r²SCAN predicts that the Ca$_{24}$Sn$_3$TeO$_{32}$(100) surface [Pm$\bar{3}$m] has a surface energy of 0.64 J/m2. r²SCAN gives the NaY$_2$OF$_5$(101) surface [I$\bar{4}$m2] a surface energy of 0.78 J/m2.